First-principles data

* CsSc3In3(NO2)F20 (P-1), start: r²SCAN: G0W0 from r2SCAN lowest direct r2SCAN+G0W0 bandgap 8.61 eV, G₀W₀/r²SCAN gap difference E_g(direct) − E_g(fundamental) 0.04 eV
* Al3Mg3N5 (P2/m): G0W0 from r2SCAN lowest direct r2SCAN+G0W0 bandgap 3.99 eV, G₀W₀/r²SCAN gap difference E_g(direct) − E_g(fundamental) 0.00 eV
* ferroelectric monobasic potassium phosphate: G0W0 from r2SCAN lowest direct r2SCAN+G0W0 bandgap 9.30 eV, G₀W₀/r²SCAN gap difference E_g(direct) − E_g(fundamental) 0.00 eV; vs expt.: KH2PO4 (I-42d): band gap = 6.95 eV (298 K)
* Al7O2F17 (Cc): G0W0 from r2SCAN lowest direct r2SCAN+G0W0 bandgap 8.97 eV, G₀W₀/r²SCAN gap difference E_g(direct) − E_g(fundamental) 0.00 eV